DFT results

crystal; space group; system; method; remark; E_surf [J m⁻²]
Hf4C3S; P6_3/mmc; (0001)-oriented surface; r2SCAN; -; 1.4
PtGe2S2; R-3; (40-41) surface; r2SCAN+rVV10; -; 1.0
Ta10Ga5GeC2; Pmma; (010)-oriented surface; r2SCAN; -; 2.4
cubic zirconium trialuminide; -; (111)-oriented surface; r2SCAN; -; 1.1
ordered Mg0.5Zn0.5Sb2; F222; (131)-oriented surface; r2SCAN+rVV10; may be polar; 0.6
Sr2MnWO6; P21/c; (10-1) surface; r2SCAN; -; 1.1
Ti2Ni2Sn; P4_2/mnm; (212)-oriented surface, NM calculation; r2SCAN; -; 1.9
Li5SbO5; C2/m; (001)-oriented surface; r2SCAN; -; 0.8
Al3AsS6; P63; (11-21) surface; r2SCAN; may be polar; 0.6
Ag2HgGeSe3S; Cm; (11-1) surface; r2SCAN+rVV10; perhaps lowered by a distortion; 0.4
BaPbSi2O6; Cmcm; (110)-oriented surface; r2SCAN; -; 0.9
Rb2TlP7; Cc; (100) surface; r2SCAN+rVV10; may be polar; 0.3
Li2Rh3Si5; Ibam; (121) surface; r2SCAN; -; 1.2
Pt2TiO6; P2/m; (201)-oriented surface; r2SCAN; may be polar; 0.6
orthorhombic zinc germanium nitride; -; (210)-oriented surface; r2SCAN; -; 1.9
ZnGaSbTe; R3m; (10-14) surface; r2SCAN+rVV10; -; 0.7
YAlO3 (yttrium orthoaluminate); P6_3cm; (11-20)-oriented surface; r2SCAN; -; 0.9
Zn3SbTe2; P3m1; (01-14)-oriented surface; r2SCAN+rVV10; -; 0.5
Re6OsIr; P-6m2; (10-13) surface; r2SCAN; -; 3.5
TlNbSe3; Pnma; (103)-oriented surface; r2SCAN+rVV10; -; 0.4
GdFeNi4; Cmmm; (100)-oriented surface; r2SCAN; -; 2.1
biphenyl (C12H10); -; (21-1)-oriented surface; r2SCAN+rVV10; -; 0.1
fergusonite yttrium niobate; -; (010)-oriented surface; r2SCAN; -; 0.8
Ir2SnSb4Te; Pnnm; (001)-oriented surface; r2SCAN; may be polar; 1.0